DFT results

r2SCAN predicts that Sr2ScF7 (P21/c, monoclinic) has a C46 of 2.1 GPa. r2SCAN gives Sr2CaPd4Ga3 (P-4m2, tetragonal) a C11 of 89.6 GPa, a C12 of 50.8 GPa, a C13 of 64.8 GPa, a C33 of 93.2 GPa, a C44 of 20.5 GPa and a C66 of 22.8 GPa. r2SCAN+rVV10 predicts that Sr2BiInSe5 (Cmc21, orthorhombic) has a C11 of 89.7 GPa, a C12 of 24.1 GPa, a C13 of 35.4 GPa, a C22 of 64.4 GPa, a C23 of 32.4 GPa and a C33 of 62.3 GPa. r2SCAN gives ScAlO3 (P21/m, monoclinic) a C44 of 119 GPa, a C55 of 73.2 GPa, a C66 of 68.0 GPa, a C15 of -19.7 GPa, a C25 of 4.6 GPa and a C35 of 18.0 GPa. r2SCAN predicts that TaV5Mn6 (Cmmm, orthorhombic) has a C11 of 191 GPa, a C12 of 34.9 GPa, a C13 of 46.8 GPa, a C22 of 190 GPa, a C23 of 46.1 GPa and a C33 of 187 GPa. r2SCAN+rVV10 predicts that C21H13CdNO4 (P-1, triclinic) has a C11 of 25.8 GPa, a C12 of 14.0 GPa, a C13 of 20.7 GPa, a C22 of 31.1 GPa, a C23 of 24.1 GPa and a C33 of 52.3 GPa. r2SCAN+rVV10 predicts that La5GaSe8 (I-4, tetragonal) has a C16 of 3.9 GPa. r2SCAN gives Ba2In3Sn2 (C2/m, monoclinic) a C44 of 23.6 GPa, a C55 of 16.7 GPa, a C66 of 34.4 GPa, a C15 of -5.3 GPa, a C25 of -4.8 GPa and a C35 of 0.2 GPa.